Computed values

At the DFT (r2SCAN) level, TiPt8 on InAlAs2(001) shows an interface energy E_int of -0.10 J/m2.

According to DFT (r2SCAN), a Zr3Ga2/H-terminated diamond (001) stack has an interface energy E_int of 1.97 J/m2.

According to DFT (r2SCAN), TiSi(010)/Si(110) junction with La replacing Ti at the interface (1.59×10¹⁴ per cm²) (remark: a lone dopant may differ; an idealized interface; this method failed its lab check) has an n-SBH shift relative to the undoped interface of -0.15 eV.

At the r²SCAN with hybrid band edges level, Ti0.7Nb0.3O2.15/GaAs (remark: a learned potential made the glass; this method failed its lab check) shows a conduction band offset of the insulator with respect to the semiconductor of 0.665 eV and a valence band offset of the semiconductor with respect to the insulator of 3.15 eV.

According to r²SCAN+rVV10 with HSE06 band edges, P3121 IrGe4(0001) on P-3m1 Hf2N2S(0001) (remark: this method failed a lab check: a barrier's change between two metals on one substrate) has an n-type SBH of -0.10 eV and a p-type SBH of 1.85 eV.

At the r²SCAN+rVV10 level, L12 CuAu3 (111)/hexagonal WS2 (0001) (remark: this method failed a lab check: work of separation) shows an interfacial work of separation of 0.61 J/m2.

At the r²SCAN with hybrid band edges level, Ge0.3Si0.7O2/4H-SiC (remark: a learned potential made the glass; this method failed a lab check: barrier for electrons) shows a conduction band offset of the insulator with respect to the semiconductor of 1.946 eV.

At the r²SCAN+rVV10 with HSE06 band edges level, tetragonal AgAlSe2 (101) deposited on cubic GaP (100) shows a valence band offset of the film with respect to the substrate of -0.38 eV and a conduction band offset of the film with respect to the substrate of -0.28 eV.

At the r²SCAN+rVV10 with HSE06 band edges level, SiO2 (100) (I-42d) deposited on cubic SnF3 (110) shows a valence band offset of the film with respect to the substrate of -2.09 eV and a conduction band offset of the film with respect to the substrate of 1.77 eV.

According to r²SCAN+rVV10 with HSE06 band edges, tetragonal SrHCl (001) deposited on cubic ZnGa2O4 (100) has a valence band offset of the film with respect to the substrate of 1.09 eV and a conduction band offset of the film with respect to the substrate of 1.72 eV.

At the r²SCAN+rVV10 with HSE06 band edges level, a marcasite-type CuSe2 (101) contact to cubic GeTe (100) (remark: this method failed a lab check: a barrier's change between two metals on one substrate) shows an n-type SBH of 0.63 eV and a p-type SBH of -0.35 eV.

At the DFT (r2SCAN) level, the Ge/Si(110) heterostructure with an interfacial Ge or Si atom replaced by S (1.59×10¹⁴ per cm²) shows an E_seg (from bulk Si) of -0.19 eV, an E_seg (from bulk Ge) of -0.01 eV and a solute energy difference (germanium interior minus silicon interior) of -0.18 eV.

At the r²SCAN+rVV10 with HSE06 band edges level, Ta (110)/MgF2 (110) (rutile type) shows an n-type SBH of 2.66 eV.

At the r²SCAN with HSE06 band edges level, a Zr2Si/Ge (001) stack shows an n-type SBH of 0.50 eV and a p-type SBH of 0.16 eV.

According to r²SCAN with HSE06 band edges, a Ni3Si/Si (001) stack, with interfacial O (remark: this method failed its lab check) has an n-type SBH of 0.57 eV and a p-type SBH of 0.55 eV.

At the DFT (r2SCAN) level, AuSn on GaN(000-1) shows an interface energy E_int of 1.31 J/m2.